P21/c HfO2(111) on Pbam PbZrO3(100)
functional: r²SCAN+rVV10 with HSE06 band edges
VBO (HfO2 − PbZrO3): -2.29 eV
CBO (HfO2 − PbZrO3): -0.162 eV

Fm-3m PbSe(100) on P-3m1 TiS2(0001)
functional: r²SCAN+rVV10 with HSE06 band edges
VBO (PbSe − TiS2): 0.404 eV
CBO (PbSe − TiS2): 0.100 eV

orthorhombic InVO4(011) on top of hexagonal ZnO(11-20)
functional: r²SCAN+rVV10 with HSE06 band edges
VBO (InVO4 − ZnO): -0.955 eV
CBO (InVO4 − ZnO): 1.17 eV

cubic BaO(100) on top of orthorhombic AlInN2(010) [wurtzite (10-10)], coincidence cell 2
functional: r²SCAN+rVV10 with HSE06 band edges
VBO (BaO − AlInN2): -0.371 eV
CBO (BaO − AlInN2): 0.341 eV